Within r2SCAN, substitutional N on the Si site at the Si-core 90° Shockley partial in the basal plane of C1 Si1 (P63mc) (4H polytype, Burgers vector 1/3⟨1-100⟩, line along ⟨11-20⟩, glide plane (0001), core structure: glide set, with the single-period reconstruction, one defect per 12.3 Å of line) is found to have a d_NN(N), bulk, q = +1 of 1.67 Å and a q_Löwdin(N), bulk, defect charge +1 of 0.05 e.